Simulation summary

- BaMg2InGa in No. 107: AM05 computed band gap 0.00 eV
- NaInSiF6 in P312: HSE06+BSE binding energy of the lowest direct exciton 1.380 eV, energy of the lowest bright exciton 4.092 eV, refractive index at 589 nm with excitons 1.705
- Ca4PoTe3 in No. 221: r²SCAN volume 33.1 Å³/atom
- LiAu2ZnAl in No. 156: SevenNet-0 (machine-learned potential) lowest optical phonon at the zone centre (negative if imaginary) 47.39 cm⁻¹